ferroelectric orthorhombic (Pca2_1) ZrO2(001) sandwiched between short-circuited Ni-terminated NiSi2(001) electrodes, 8 cation planes thick, fluorite-type NiSi2 strained to fit the film, abrupt single-domain model, polarization counted from cubic fluorite, at the interface that the polarization points away from | r2SCAN+rVV10 (remark: not checked against measurements; the electrode is strained by up to 5.8%) | areal density of O(film)–Ni(electrode) contacts 7.5 per nm² | minimum d(O–Ni) across the interface (film O, electrode Ni) 1.85 Å | ⟨d⟩ of O(film)–Ni(electrode) contacts 1.85 Å | areal density of Zr(film)–Ni(electrode) contacts 7.5 per nm² | minimum d(Zr–Ni) across the interface (film Zr, electrode Ni) 3.24 Å | ⟨d⟩ of Zr(film)–Ni(electrode) contacts 3.24 Å
shorted metal-ferroelectric-metal structure of Pca2_1 Hf0.5Zr0.5O2(001) with Ni(110) as top and bottom electrodes, 8 cation planes thick, ordered alloy, fcc Ni strained to fit the film, abrupt single-domain model, polarization counted from cubic fluorite, at the interface that the polarization points away from | r2SCAN+rVV10 (remark: not checked against measurements) | areal density of O(film)–Ni(electrode) contacts 15.1 per nm² | minimum d(O–Ni) across the interface (film O, electrode Ni) 1.90 Å | ⟨d⟩ of O(film)–Ni(electrode) contacts 1.97 Å | areal density of Zr(film)–Ni(electrode) contacts 7.6 per nm² | minimum d(Zr–Ni) across the interface (film Zr, electrode Ni) 2.75 Å | ⟨d⟩ of Zr(film)–Ni(electrode) contacts 3.16 Å
ferroelectric orthorhombic (Pca2_1) HfO2(001) sandwiched between short-circuited Ni-terminated NiSi2(001) electrodes, 8 cation planes thick, fluorite-type NiSi2 strained to fit the film, abrupt single-domain model, polarization counted from cubic fluorite, at the interface that the polarization points away from | r2SCAN+rVV10 (remark: not checked against measurements; the electrode is strained by up to 6.7%) | areal density of O(film)–Ni(electrode) contacts 7.6 per nm² | minimum d(O–Ni) across the interface (film O, electrode Ni) 1.85 Å | ⟨d⟩ of O(film)–Ni(electrode) contacts 1.86 Å | areal density of Hf(film)–Ni(electrode) contacts 7.6 per nm² | minimum d(Hf–Ni) across the interface (film Hf, electrode Ni) 3.24 Å | ⟨d⟩ of Hf(film)–Ni(electrode) contacts 3.24 Å
a shorted capacitor of tetragonal (P4mm) KNbO3 (001) between Ni-ended NiAl(001) electrodes, 17 cation planes thick, ending in NbO2, CsCl-type NiAl strained to fit the film, abrupt single-domain model, at the interface that the polarization points away from | r2SCAN+rVV10 (remark: not checked against measurements) | areal density of O(film)–Ni(electrode) contacts 12.7 per nm² | minimum d(O–Ni) across the interface (film O, electrode Ni) 1.92 Å | ⟨d⟩ of O(film)–Ni(electrode) contacts 1.92 Å | areal density of Nb(film)–Ni(electrode) contacts 25.4 per nm² | minimum d(Nb–Ni) across the interface (film Nb, electrode Ni) 2.82 Å | ⟨d⟩ of Nb(film)–Ni(electrode) contacts 2.82 Å
a shorted capacitor of polar (Pca21) HfO2 (001) between NiO2-ended LaNiO3(001) electrodes, 8 cation planes thick, cubic perovskite LaNiO3 strained to fit the film, abrupt single-domain model, polarization counted from cubic fluorite, at the interface that the polarization points toward | r2SCAN+rVV10 (remark: not checked against measurements; the electrode is strained by up to 6.6%; an electrode reconstructed) | areal density of O(film)–Ni(electrode) contacts 7.6 per nm² | minimum d(O–Ni) across the interface (film O, electrode Ni) 1.85 Å | ⟨d⟩ of O(film)–Ni(electrode) contacts 1.85 Å | areal density of Hf(film)–O(electrode) contacts 22.9 per nm² | minimum d(Hf–O) across the interface (film Hf, electrode O) 2.25 Å | ⟨d⟩ of Hf(film)–O(electrode) contacts 2.33 Å
short-circuited LaNiO3(001)/Hf0.5Zr0.5O2(001)/LaNiO3(001) capacitor with a polar Pca2_1 film and NiO2-terminated electrodes, 8 cation planes thick, ordered alloy, cubic perovskite LaNiO3 strained to fit the film, abrupt single-domain model, polarization counted from cubic fluorite, at the interface that the polarization points away from | r2SCAN+rVV10 (remark: not checked against measurements; the electrode is strained by up to 6.2%; an electrode reconstructed) | areal density of O(film)–Ni(electrode) contacts 7.6 per nm² | minimum d(O–Ni) across the interface (film O, electrode Ni) 1.76 Å | ⟨d⟩ of O(film)–Ni(electrode) contacts 1.76 Å | areal density of Hf(film)–O(electrode) contacts 3.8 per nm² | minimum d(Hf–O) across the interface (film Hf, electrode O) 2.30 Å | ⟨d⟩ of Hf(film)–O(electrode) contacts 2.30 Å